1. alpha-quartz silicon dioxide in P3<sub>2</sub>21, trigonal, N at the O position adjacent to Ga at the Si position, charge 0, spin 1, about C1 symmetry, nucleus: O with 1 Si at 1.59 Å and 1 Ga at 1.77 Å, 2.8 Å from the atom with the most spin: DD-PBE0 on HSE06 geometries isotropic hyperfine parameter a for ¹⁷O -7.07 MHz, b(¹⁷O) in A∥ = a + 2b -3.09 MHz, ¹⁷O quadrupolar coupling constant C<sub>Q</sub> -4.93 MHz, spin density integrated over the atom's Voronoi cell 0.032 electrons
2. wurtzite zinc(II) oxide in P6<sub>3</sub>mc, hexagonal, interstitial H atom adjacent to a vacancy on the Zn sublattice, charge 0, spin 1/2, about C1 symmetry, nucleus: O with 4 Zn at 1.96 to 1.99 Å, 3.03 Å from the atom with the most spin: r2SCAN on HSE06 geometries (remark: in a test radical the isotropic part was over 25% off the all-electron value) isotropic hyperfine parameter a for ¹⁷O -3.69 MHz, b(¹⁷O) in A∥ = a + 2b -6.51 MHz
3. cassiterite (stannic oxide), vacancy on the O sublattice adjacent to N at the O position, charge +2, spin 1/2, about C2v symmetry, nucleus: O with 3 Sn at 2.06 to 2.08 Å, 2.99 Å from the atom with the most spin, mean of 4 alike: HSE isotropic hyperfine parameter a for ¹⁷O -0.09 MHz, b(¹⁷O) in A∥ = a + 2b -1.34 MHz, ¹⁷O quadrupolar coupling constant C<sub>Q</sub> 6.34 MHz, quadrupolar asymmetry parameter η<sub>Q</sub> 0.06, spin density integrated over the atom's Voronoi cell 0.005 electrons, site-projected net spin of p character (PAW sphere) 0.004 electrons
4. m-hafnia, interstitial Ru atom, charge +1, spin 1/2, about Ci symmetry, nucleus: O with 1 Ru at 2.06 Å and 3 Hf at 2.10 to 2.20 Å, 2.06 Å from the atom with the most spin, mean of 2 alike: r2SCAN on HSE06 geometries (remark: in a test radical the isotropic part was over 25% off the all-electron value) isotropic hyperfine parameter a for ¹⁷O -3.36 MHz, b(¹⁷O) in A∥ = a + 2b -3.00 MHz
5. InGaZnO<sub>4</sub> (IGZO) in P2/m, monoclinic, vacancy on the Ga sublattice adjacent to Al at the Ga position, Ga and Zn ordered in rows, charge -2, spin 1/2, about Cs symmetry, nucleus: O with 1 Al at 1.91 Å and 3 In at 2.21 to 2.24 Å, 2.61 Å from the atom with the most spin: HSE isotropic hyperfine parameter a for ¹⁷O -5.43 MHz, b(¹⁷O) in A∥ = a + 2b -7.13 MHz, ¹⁷O quadrupolar coupling constant C<sub>Q</sub> -0.99 MHz, quadrupolar asymmetry parameter η<sub>Q</sub> 0.62, spin density integrated over the atom's Voronoi cell 0.038 electrons, spin-up minus spin-down s occupation in the atom's PAW sphere 0.001 electrons
6. beta-gallium(III) oxide, Fe at the Ga position, charge 0, spin 5/2, on the Ga site with 6 O at a mean 2.00 Å, about Cs symmetry, nucleus: O with 2 Ga at 1.83 Å and 1 Fe at 1.96 Å, 1.96 Å from the atom with the most spin: PBEsol on HSE06 geometries isotropic hyperfine parameter a for ¹⁷O -16.9 MHz, b(¹⁷O) in A∥ = a + 2b -1.49 MHz, ¹⁷O quadrupolar coupling constant C<sub>Q</sub> 5.45 MHz, spin density integrated over the atom's Voronoi cell 0.144 electrons
7. alpha-Al2O3 in R-3c, vacancy of Al next to interstitial H, charge 0, spin 1, about C1 symmetry, nucleus: O with 3 Al at 1.87 to 1.99 Å, with the most spin: PBEsol on HSE06 geometries (remark: the ground state is unsure) isotropic hyperfine parameter a for ¹⁷O -13.3 MHz, b(¹⁷O) in A∥ = a + 2b -45.4 MHz, ¹⁷O quadrupolar coupling constant C<sub>Q</sub> -8.40 MHz, spin density integrated over the atom's Voronoi cell 0.591 electrons
8. bixbyite indium(III) oxide in Ia-3, cubic, Na at the In position, charge -1, spin 1/2, on the In site with 6 O at a mean 2.18 Å, about C1 symmetry, nucleus: O with 4 In at 2.17 to 2.24 Å, 2.68 Å from the atom with the most spin: HSE (remark: this charge is never the stable one) isotropic hyperfine parameter a for ¹⁷O -5.97 MHz, b(¹⁷O) in A∥ = a + 2b -11.9 MHz, ¹⁷O quadrupolar coupling constant C<sub>Q</sub> -1.96 MHz, quadrupolar asymmetry parameter η<sub>Q</sub> 0.60, spin density integrated over the atom's Voronoi cell 0.066 electrons, spin-up minus spin-down s occupation in the atom's PAW sphere 0.001 electrons
9. hexagonal germania, F at the O position, charge 0, spin 1/2, about C1 symmetry, nucleus: O with 2 Ge at 1.74 to 1.78 Å, 1.78 Å from the atom with the most spin: PBEsol on HSE06 geometries (remark: this charge is never the stable one) isotropic hyperfine parameter a for ¹⁷O -55.4 MHz, b(¹⁷O) in A∥ = a + 2b -18.6 MHz, ¹⁷O quadrupolar coupling constant C<sub>Q</sub> -6.75 MHz, spin density integrated over the atom's Voronoi cell 0.114 electrons
10. monoclinic ZrO2 in P21/c, interstitial H next to interstitial H, charge -1, spin 1/2, about C1 symmetry, nucleus: O with 4 Zr at 2.15 to 2.28 Å, 2.16 Å from the atom with the most spin: r2SCAN on HSE06 geometries (remark: this charge is never the stable one; in a test radical the isotropic part was over 25% off the all-electron value) isotropic hyperfine parameter a for ¹⁷O -3.12 MHz, b(¹⁷O) in A∥ = a + 2b -5.87 MHz
11. Si2N2O in Cmc21, O on N's site next to a vacancy of Si, charge 0, spin 1/2, about C1 symmetry, nucleus: O with 2 Si at 1.63 Å, part of the defect, 3.92 Å from the atom with the most spin: HSE isotropic hyperfine parameter a for ¹⁷O -0.10 MHz, b(¹⁷O) in A∥ = a + 2b -0.14 MHz, ¹⁷O quadrupolar coupling constant C<sub>Q</sub> -4.90 MHz, quadrupolar asymmetry parameter η<sub>Q</sub> 0.45, spin density integrated over the atom's Voronoi cell 0.000 electrons
12. 4H-SiC in P63mc, O on C's site next to a vacancy of Si, 4H polytype, charge -1, spin 1/2, on the hexagonal site of C and the quasi-cubic site of Si, about C1 symmetry, nucleus: O with 3 Si at 1.83 Å, part of the defect, 3.52 Å from the atom with the most spin: DD-PBE0 on HSE06 geometries isotropic hyperfine parameter a for ¹⁷O -0.27 MHz, b(¹⁷O) in A∥ = a + 2b -0.50 MHz, ¹⁷O quadrupolar coupling constant C<sub>Q</sub> 6.93 MHz, spin density integrated over the atom's Voronoi cell 0.003 electrons
13. HfZrO<sub>4</sub> (HZO) in Pc, monoclinic, vacancy on the O sublattice adjacent to C at the O position, polar orthorhombic phase, Hf and Zr in alternate (001) planes, charge +3, spin 1/2, on the O site with 1 Hf and 2 Zr at a mean 2.11 Å and the O site with 2 Hf and 1 Zr at a mean 2.11 Å, about C1 symmetry, nucleus: O with 2 Hf at 2.08 to 2.22 Å and 2 Zr at 2.14 to 2.25 Å, 4.23 Å from the atom with the most spin: HSE isotropic hyperfine parameter a for ¹⁷O -8.48 MHz, b(¹⁷O) in A∥ = a + 2b -3.25 MHz, ¹⁷O quadrupolar coupling constant C<sub>Q</sub> -1.40 MHz, quadrupolar asymmetry parameter η<sub>Q</sub> 0.51, spin density integrated over the atom's Voronoi cell 0.018 electrons, spin-up minus spin-down s occupation in the atom's PAW sphere 0.001 electrons
14. rock-salt magnesia, interstitial H atom adjacent to a vacancy on the Mg sublattice, charge +1, spin 1, about Cs symmetry, nucleus: O with 6 Mg at 2.05 to 2.14 Å, 5.9 Å from the atom with the most spin: PBEsol on HSE06 geometries (remark: HSE06, which gave the structure, may spread the hole too far) isotropic hyperfine parameter a for ¹⁷O -0.52 MHz, b(¹⁷O) in A∥ = a + 2b -2.99 MHz, ¹⁷O quadrupolar coupling constant C<sub>Q</sub> -0.56 MHz, spin density integrated over the atom's Voronoi cell 0.039 electrons
15. hexagonal La2O3 in P-3m1, interstitial H next to interstitial H, charge -1, spin 1/2, about C2 symmetry, nucleus: O with 4 La at 2.30 to 2.43 Å and 2 H at 2.46 to 2.55 Å, 2.46 Å from the atom with the most spin, mean of 2 alike: PBEsol on HSE06 geometries (remark: this charge is never the stable one) isotropic hyperfine parameter a for ¹⁷O -8.60 MHz, b(¹⁷O) in A∥ = a + 2b -9.39 MHz, ¹⁷O quadrupolar coupling constant C<sub>Q</sub> 1.32 MHz, spin density integrated over the atom's Voronoi cell 0.058 electrons
16. ZrSiO4 in I41/amd, N on O's site, charge 0, spin 1/2, about Cs symmetry, nucleus: O with 1 Si at 1.63 Å and 2 Zr at 2.13 to 2.29 Å, 2.83 Å from the atom with the most spin, mean of 2 alike: r2SCAN on HSE06 geometries (remark: in a test radical the isotropic part was over 25% off the all-electron value) isotropic hyperfine parameter a for ¹⁷O -8.98 MHz, b(¹⁷O) in A∥ = a + 2b -4.33 MHz